Task: estimate the harmonic transition-state theory on RPBE//rev-vdW-DF2 result for the decomposition of Si₃H₈* to SiH₃SiH₂SiH₂* + H* over silicon-terminated tetragonal MoSi₂(112) with preadsorbed bromine (6.5 atoms/nm²) (1.24 nm² cell) (remark: the surface itself rearranges; the layer rearranges into a higher form than its reference, and a lower one may exist; the layer has a lower arrangement that the search missed).
Answer: log10 of the site-normalized backward rate constant in s⁻¹ at unit coverages, 300 °C 3.2

Q: What does r2SCAN+rVV10 give for initially bare Mo(100), after adsorbing 5.1 H per nm² (0.79 nm² cell) (remark: a rebuilt layer, which a real surface needn't reach; r2SCAN+rVV10's magnetism here may be an artefact)?
A: The back-bond scission count per cell is 1.

Task: estimate the GGA-PBEsol result for a 2-atom Zn nanocluster on the Si(100)-(2×1) surface whose dimer atoms are each terminated by one H (unreacted with the surface) (remark: the same calculation in r2SCAN+rVV10 missed its lab check).
Answer: E_upright/heaped − E_flat 0.25 eV

Task: estimate the HSE06 on r2SCAN geometries result for an O atom (bonded to 1 In and 2 Ga at 1.87 to 2.14 Å) in amorphous oxide of In and Ga in the atomic ratio 1:1 (defect-free, quenched sample 6) (remark: such values missed their lab check; a learned potential made the glass).
Answer: ¹⁷O quadrupolar coupling constant C_Q 6.18 MHz

Q: What does RPBE//rev-vdW-DF2 give for CH₃OH(ads) → CH₂OH(ads) + H(ads) on Me-amd-precovered (2.4 nm⁻²) Ru(101̄5) (1.69 nm² cell, Me-amd: N,N'-dimethylacetamidinate) (remark: any barrier to entering the layer is left out)?
A: The energy of the activated complex relative to the reactant in the gas phase is 1.10 eV.

Task: estimate the HSE06 on r2SCAN geometries result for a Ga atom (bonded to 5 O; 2.32 Å from the defect) at interstitial H (charge -1; as a hydroxyl; nearest metals Ga at 2.3 Å, Zn at 2.4 Å, In at 2.7 Å, Zn at 2.8 Å and In at 2.9 Å) in amorphous mixed oxide of indium, gallium and zinc in the atomic proportions 5:1:3 (remark: such values missed their lab check; a learned potential made the glass; it may ionize in a larger cell; metals trap two of the electrons, and in HSE06 such forms are almost never as stable as charge +1; includes a lasting rearrangement of the glass).
Answer: ⁷¹Ga QCC (C_Q) -19.5 MHz

Q: What does r²SCAN give for Sc migration by the vacancy mechanism in Au (Fm-3m) (on Au's site, paired with a vacancy of Au) (remark: not checked against measurements)?
A: The 3D migration barrier is 0.92 eV, the maximum saddle-point energy of the dopant-moving jumps, with the lowest dopant–vacancy pair as zero is 0.92 eV and the impurity–vacancy binding energy (positive if attractive) is 0.03 eV.

Task: estimate the HSE06 on r2SCAN geometries result for GaAlAs₂ (space group P-4m2) in which Be replaces 6.25% of the Ga atoms (6.8×10²⁰ cm⁻³) (ordered alloy, periodic array of neutral dopants, at the undoped r2SCAN lattice, no spin-orbit coupling) (remark: this method missed its lab check).
Answer: calculated shift in band-gap energy when the undoped host is given as many holes, balanced by a uniform negative background charge -0.014 eV, optical gap widening in a charged cell of the undoped host with as many holes and a uniform negative background 0.247 eV, conductivity effective mass of the undoped host with an equal hole concentration in jellium 0.468 m0 and bare plasma energy of the undoped host with the same number of holes in jellium 1.42 eV

Q: What does r2SCAN+rVV10 on rescaled rev-vdW-DF2 geometries give for atomic fluorine occupying a subsurface interstice of silicon/titanium-terminated Ti₅Si₃(0001) (2.1 F atoms/nm², most stable site up to 2.15 Å deep) (remark: the same calculation in rev-vdW-DF2 missed its lab check on pure metals; the slab may have a lower magnetic state; not fully relaxed)?
A: The F absorption energy relative to gas-phase HF − ½ H₂ (negative = exothermic) is -1.39 eV.

Q: What does DD-r2SCAN give for a Sr atom occupying a Hf lattice site complexed with a Ti atom occupying a Hf lattice site (Sr(Hf)–Ti(Hf)) in polar orthorhombic HfO₂ (Pca2₁) (in its lowest form at each charge) (remark: the pair may not be bound; its two charges lie on unlike sites or axes; not checked against measurements)?
A: The triple acceptor level (2-/3-) above Ev is 4.49 eV, the ∂(ε(-2/-3) − E_VBM)/∂P is 25 meV/GPa and the d(EC − ET)/dp, -2/-3 level is -14 meV/GPa.

Q: What does HSE give for migration of the Cl interstitial in zinc-blende ZnS (F4̄3m) (path: the lowest for long-range travel, charge -1) (remark: not checked against measurements)?
A: The lowest eigenvalue of the saddle-point elastic dipole tensor relative to the orientation-averaged ground state (positive for lattice expansion) is -10.4 eV, the middle principal value of the elastic dipole difference between the transition state and the orientational average of the ground state, positive for expansion is -5.8 eV and the highest principal value of the activation elastic dipole tensor (saddle point minus orientation-averaged ground state, positive for expansion) is 9.0 eV.

Task: estimate the PBEsol on HSE06 geometries result for a Si dangling bond (backed by two Si and one O) with P in place of the Si (charge 0; 0.5 Å into the Si from the interface; nearest its centre are P at 0.0 Å, O at 1.6 Å and Si at 2.3 Å) in a stack of Al2O3 on Si(001) (remark: atoms' shifts narrowly missed their lab check; one small model of the interface).
Answer: defect-induced O 1s core-level binding-energy shift without final-state effects, for an individual atom 3.7 Å from the defect centre -0.02 eV, defect-induced Si 2p core-level binding energy shift (initial-state approximation, mean of 3 atoms at 3.7 Å from the defect centre) 0.00 eV, defect-induced O 1s core-level binding-energy shift without final-state effects, for an individual atom 3.8 Å from the defect centre -0.03 eV, defect-induced Si 2p core-level binding-energy shift without final-state effects, for an individual atom 3.8 Å from the defect centre 0.01 eV, defect-induced Si 2p core-level binding energy shift (initial-state approximation, mean of 2 atoms at 3.9 Å from the defect centre) 0.04 eV and defect-induced O 1s core-level binding-energy shift without final-state effects, for an individual atom 4.0 Å from the defect centre -0.03 eV

Q: What does r²SCAN give for a Zn atom (bonded to 5 O; 3.99 Å from the defect) at an O vacancy (charge 0; the missing O was bonded to 1 Ga and 3 Zn; nearest metals Zn at 1.4 Å, Ga at 1.7 Å, Zn at 1.9 Å, Zn at 2.4 Å and Zn at 3.4 Å) in amorphous Ga-Zn oxide (Ga:Zn = 1:2) (remark: such values missed their lab check; a learned potential made the glass)?
A: The ⁶⁷Zn quadrupole coupling C_Q (eQV_zz/h) is -14.9 MHz and the quadrupole asymmetry parameter η is 0.82.

Q: What does HSE06//r2SCAN+rVV10 give for Sn_1 on clean AlN(101̄0) (remark: the same calculation in r2SCAN+rVV10 missed its lab check on barriers; assumes that the spin changes freely along the path)?
A: The adatom migration barrier for hopping in the most favorable direction is 0.276 eV and the hopping diffusion barrier along the second easiest direction is 1.407 eV.

Task: estimate the rev-vdW-DF2//r2SCAN+rVV10 result for the reaction Sn(CH3)2* + F* + Al(CH3)3(g) → Sn(CH3)3* + AlF(CH3)2(g) at a top Sn atom (originally bonded to 5 O and 1 F) on fluorinated rutile SnO₂(110) (9.3 F/nm²) (1.29 nm² cell) (remark: not checked against measurements; a state may be metastable; sensitive to the slab's thickness).
Answer: reaction energy for uptake of the ligand -0.77 eV

Task: estimate the HSE result for the O interstitial near the interface between HfO₂/SiO₂ and Si₀.₇₅Ge₀.₂₅(001) strained to Si (0.0 Å into the Si0.75Ge0.25 from interface 1, the upper (001) face of Si0.75Ge0.25 against SiO2, bonded to 2 Si at charge 0, bonded to 2 Si at charge -2) (remark: one site in one model; its rebonding leaves an atom further out short of a bond; this method missed its lab check).
Answer: isotropic part of the 73Ge hyperfine tensor at the atom with the largest spin, charge state -1 -147.7 MHz